| Crystal | Case | Functional | Remark | Result |
|---|---|---|---|---|
| surface-hydroxylated m-HfO2(001) (7.6 OH_br/nm²) | C atom (bonded to 2 H, C and S) of intact adsorbed EtSH, surface coverage 0.95 nm⁻² | PBEsol ΔSCF on r2SCAN+rVV10 geometries | not checked against measurements | ΔE_B(C 1s) vs. C bonded to 2 H, C and S in the free CH3CH2SH molecule -0.74 eV |
| bare, unpassivated (10-10) GaN | C atom (bonded to O and 2 C, and to N of the surface) of intact adsorbed hexafluoroacetylacetone (enol), surface coverage 1.01 nm⁻² | HSE06 ΔSCF on r2SCAN+rVV10 geometries | not checked against measurements; at best metastable, as a reacted form is lower | XPS chemical shift of C 1s referenced to C bound to O and 2 C in gaseous Hhfac, with bond lengths to heavy atoms of 1.23, 1.43 and 1.54 Å -1.77 eV |
| bare Mo(110) | C atom (bonded to H and 2 C, and to Mo of the surface; C-C 1.44 to 1.47 Å, C-surface Mo 2.17 Å; one of 3 alike) of intact adsorbed NiCp2, coverage 0.89 per nm² | r2SCAN ΔSCF on r2SCAN+rVV10 geometries | not checked against measurements; partly dissociated, with a bond stretched by over 18%; at best metastable, as a reacted form is lower | work-function-corrected C 1s binding energy shift vs. C with 4 bonded H neighbours in CH4 vapour (Φ of the adsorbate-free surface added) -2.29 eV; C 1s binding-energy shift excluding final-state relaxation, with the pre-adsorption surface work function added (reference: C bonded to 4 H in gas-phase CH4) 1.93 eV; final-state (FS) term of the C 1s CLS (ref. C bound to 4 H in CH4 gas, adsorbate-free surface WF added) -4.22 eV |
| Ir(111), with a quarter layer of O in fcc hollows (2×2) | C atom (bonded to 3 H and N; C-N 1.38 Å; one of 3 alike) of intact adsorbed Al(NMe2)3, coverage 0.98 per nm² | r2SCAN ΔSCF on r2SCAN+rVV10 geometries | not checked against measurements | core-level C 1s binding-energy shift (relative to C bonded to 3 H and N in gaseous Al(NMe2)3, after adding the adsorbate-free surface's work function) -0.62 eV; initial-state part of the C 1s shift (relative to C bonded to 3 H and N in gaseous Al(NMe2)3, after adding the adsorbate-free surface's work function) 2.58 eV; final-state (screening) part of the C 1s shift (relative to C bonded to 3 H and N in gaseous Al(NMe2)3, after adding the adsorbate-free surface's work function) -3.20 eV |